{"formula": "La2NiO4", "sg": "I4/mmm", "case": "(101) surface, ending in O over La, from the bulk band edges", "xc": "HSE06 hybrid DFT", "ionization energy [eV]": 4.20}
{"formula": "monoclinic KCeSiS4(011) surface", "sg": "P2_1/m, No. 11", "case": "KS termination above S, from the bulk band edges", "xc": "r2SCAN+rVV10", "ionization energy [eV]": 4.07}
{"formula": "orthorhombic SnS(001) surface", "sg": "Cmcm, No. 63", "case": "SnS termination above SnS, from the bulk band edges", "xc": "r2SCAN+rVV10", "ionization energy [eV]": 4.99, "experiment": "SnS (Pnma): ionisation energy = 4.71 eV (single crystal, 300 K, XPS)"}
{"formula": "KGdMo2O8", "sg": "P-1", "case": "(01-1) surface, ending in O over O and 2 O, from the bulk band edges", "xc": "HSE06 hybrid DFT", "ionization energy [eV]": 8.69}
{"formula": "Mg2B2O5", "sg": "P-1", "case": "(10-1) surface, ending in O over Mg, from the bulk band edges", "xc": "r2SCAN meta-GGA", "ionization energy [eV]": 6.60}
{"formula": "triclinic ordered Ge0.1875Si0.8125(-211) surface", "sg": "P1, No. 1", "case": "Ge2Si6 termination above GeSi7, from the bulk band edges", "xc": "HSE06 hybrid DFT", "ionization energy [eV]": 5.20}
{"formula": "tetragonal ordered Mg0.2Cd0.8S(132) surface", "sg": "I-4, No. 82", "case": "MgCd4S5 termination above MgCd4S5, from the bulk band edges", "xc": "r2SCAN+rVV10", "ionization energy [eV]": 6.37}
{"formula": "orthorhombic Na2Mg2FeH8(100) surface", "sg": "Pbam, No. 55", "case": "2 H termination above H, from the bulk band edges", "xc": "HSE06 hybrid DFT", "ionization energy [eV]": 5.46}
{"formula": "monoclinic Ca2Mn3O8(100) surface", "sg": "C2/m, No. 12", "case": "Ca termination above 4 O, from the bulk band edges", "xc": "HSE06 hybrid DFT", "ionization energy [eV]": 3.95}
{"formula": "tetragonal Ag2ZrF6(101) surface", "sg": "P4_2/mnm, No. 136", "case": "AgF termination above F, from the bulk band edges", "xc": "HSE06 hybrid DFT", "ionization energy [eV]": 7.58}
{"formula": "monoclinic CaGe4O9(001) surface", "sg": "C2, No. 5", "case": "O termination above GeO2 and Ge, from the bulk band edges", "xc": "r2SCAN meta-GGA", "ionization energy [eV]": 8.54}
{"formula": "monoclinic AgZnNiF6(010) surface", "sg": "C2/c, No. 15", "case": "Zn termination above 2 F and NiF2, from the bulk band edges", "xc": "HSE06 hybrid DFT", "ionization energy [eV]": 7.92}
{"formula": "orthorhombic RbVO3(120) surface", "sg": "Pbcm, No. 57", "case": "2 O termination above O, from the bulk band edges", "xc": "HSE06 hybrid DFT", "ionization energy [eV]": 8.30}
{"formula": "orthorhombic Dy3GaS6(110) surface", "sg": "Cmc2_1, No. 36", "case": "S termination above Dy, S and S, from the bulk band edges", "xc": "HSE06 hybrid DFT", "remark": "4f levels left out", "ionization energy [eV]": 6.42}
{"formula": "Ru2Ge3", "sg": "P-4c2", "case": "(102) surface, ending in Ge over Ge and Ge, from the bulk band edges", "xc": "r2SCAN meta-GGA", "ionization energy [eV]": 4.42}
{"formula": "Sb2F7", "sg": "P21/m", "case": "(101) surface, ending in F over 3 F, from the bulk band edges", "xc": "r2SCAN+rVV10", "ionization energy [eV]": 8.49}
{"formula": "Ca2Ti3O8", "sg": "C2/m", "case": "(31-1) surface, ending in 2 O over Ti, from the bulk band edges", "xc": "r2SCAN meta-GGA", "ionization energy [eV]": 6.83}
{"formula": "orthorhombic Mg2SnGeN4(010) surface", "sg": "Pmn2_1, No. 31", "case": "Mg2N2 termination above SnGeN, from the bulk band edges", "xc": "HSE06 hybrid DFT", "ionization energy [eV]": 5.52}
{"formula": "tetragonal Cu2InGaS4(102) surface", "sg": "I-4, No. 82", "case": "S termination above Cu2InGaS2, from the bulk band edges", "xc": "r2SCAN meta-GGA", "ionization energy [eV]": 5.30}
{"formula": "orthorhombic ZnGaON(110) surface", "sg": "Pca2_1, No. 29", "case": "ZnO termination above ZnO, from the bulk band edges", "xc": "HSE06 hybrid DFT", "ionization energy [eV]": 6.48}
{"formula": "BeP2O6", "sg": "C2221", "case": "(100) surface, ending in half a plane of O over half a plane of P, 2 O, half a plane of O and Be2P, from the bulk band edges", "xc": "HSE06 hybrid DFT", "ionization energy [eV]": 9.85}
{"formula": "Y6OsI10", "sg": "P-1", "case": "(11-3) surface, ending in 4 I (out of Y4OsI10) over Y, Y4OsI6 (out of Y4OsI10) and Y, from the bulk band edges", "xc": "r2SCAN+rVV10", "ionization energy [eV]": 4.28}
{"formula": "CaIr2P2", "sg": "P3221", "case": "(0001) surface, ending in half a plane of CaIr over P, from the bulk band edges", "xc": "r2SCAN meta-GGA", "ionization energy [eV]": 4.48}
{"formula": "cubic NaPrTe2(210) surface", "sg": "Fd-3m, No. 227", "case": "Pr0.5Te0.5 (out of NaPrTe2) termination above NaPr0.5Te1.5 (out of NaPrTe2) and NaPrTe2, from the bulk band edges", "xc": "HSE06 hybrid DFT", "remark": "4f levels left out", "ionization energy [eV]": 4.53}
{"formula": "tetragonal BaPr2ZnO5(101) surface", "sg": "I4/mcm, No. 140", "case": "half a plane of O termination above Pr, from the bulk band edges", "xc": "HSE06 hybrid DFT", "remark": "4f levels left out", "ionization energy [eV]": 6.11}
{"formula": "hexagonal MgMoN2(10-10) surface", "sg": "P6_3/mmc, No. 194", "case": "Mo (out of MoN2) termination above 2 N (out of MoN2) and 2 Mg, from the bulk band edges", "xc": "HSE06 hybrid DFT", "ionization energy [eV]": 3.07}
{"formula": "rhombohedral Lu3AlO6(10-11) surface", "sg": "R-3, No. 148", "case": "half a plane of Lu termination above O, from the bulk band edges", "xc": "r2SCAN meta-GGA", "ionization energy [eV]": 5.25}
{"formula": "tetragonal Ag2VF6(001) surface", "sg": "P4_2/mnm, No. 136", "case": "Ag termination above 2 F, from the bulk band edges", "xc": "r2SCAN+U", "ionization energy [eV]": 5.90}
{"formula": "omeiite (OsAs2)", "sg": "Pnnm, No. 58", "case": "(110) face, As termination above As and 2 Os, from the bulk band edges", "xc": "r2SCAN meta-GGA", "ionization energy [eV]": 5.46}
{"formula": "Ba3Se4I2", "sg": "C2/c", "case": "(001) surface, ending in half a plane of Se over I, from the bulk band edges", "xc": "HSE06 hybrid DFT", "ionization energy [eV]": 6.08}
{"formula": "monoclinic BiMnO(PO4)", "sg": "P2_1/c, No. 14", "case": "(010) face, O termination above O, from the bulk band edges", "xc": "r2SCAN+U", "ionization energy [eV]": 6.70}
{"formula": "monoclinic Ba2SiTe2Se2(001) surface", "sg": "P2_1/m, No. 11", "case": "Ba termination above Te, from the bulk band edges", "xc": "r2SCAN+rVV10", "ionization energy [eV]": 3.94}